With r2SCAN+rVV10, we obtain for a gain peak (mostly the symmetric C-H stretch of CH3 bonded to C) in the infrared difference spectrum (after less before, reacting groups only, field normal to the surface, 20 cm-1 line width) of the step Ge-H* + Hf(NEtMe)4 → Ge-Hf(NEtMe)3* + HNEtMe on hydrogen-terminated germanium (100)-(2×1) with one hydrogen atom at each end of every dimer (1.3 nm² surface cell) (remark: not checked against measurements; the product may have lower forms) an increase in IIR per cell, reported as one line of the same peak amplitude of 57 km/mol.

With r2SCAN+rVV10, we obtain for a gain peak (mostly the O-H stretch of weakly hydrogen-bonded OH bonded to Hf and Si) in the infrared difference spectrum (after less before, reacting groups only, field normal to the surface, 20 cm-1 line width) of the step O-H* + O-Hf(OH)3* → (O)2Hf(OH)2* + H2O (earlier: HfCl4 binds at O-H and loses Cl as HCl, then H2O replaces the grafted group's Cl with OH, releasing HCl (three times)) on amorphous SiO2 with 4.1 OH per nm² (1.5 nm² cell) (remark: not checked against measurements; one small patch, and a learned potential made the glass; the product may have lower forms) an increase in IIR per cell, reported as one line of the same peak amplitude of 6.2 km/mol.

Calculations on a gain peak (mostly the rock of CH3 bonded to N; the highest in wavenumber of 3 such) in the infrared difference spectrum (after less before, reacting groups only, field normal to the surface, 20 cm-1 line width) of the step Hf(NMe2)4 → Hf(NMe2)3* + NMe2* on uncovered (111) face of aluminum (1.1 nm² surface cell) with r2SCAN+rVV10 (remark: not checked against measurements; the product may have lower forms) yield an increase in IIR per cell, reported as one line of the same peak amplitude of 10 km/mol.

Calculations on a gain peak (mostly the Si-H stretch of SiH bonded to three Si) in the infrared difference spectrum (after less before, reacting groups only, field normal to the surface, 20 cm-1 line width) of the step Si-H* + Hf(OMe)4 → Si-Hf(OMe)3* + MeOH on hydrogen-terminated silicon (100)-(2×1) with one hydrogen atom at each end of every dimer (1.2 nm² surface cell) with r2SCAN+rVV10 (remark: not checked against measurements; the product may have lower forms) yield an increase in IIR per cell, reported as one line of the same peak amplitude of 41 km/mol.

Calculations on a gain peak (mostly the Si-H stretch of SiH bonded to two Ge and Si) in the infrared difference spectrum (after less before, reacting groups only, field normal to the surface, 20 cm-1 line width) of the step SiH3CH3(g) → SiH2CH3* + H* (at the two atoms of one dimer (bare Si and bare Si)) on clean Si₀.₅Ge₀.₅(001)(2×1) (2.5 nm² surface cell) with r2SCAN+rVV10 (remark: not checked against measurements; the product may have lower forms) yield an increase in IIR per cell, reported as one line of the same peak amplitude of 12 km/mol.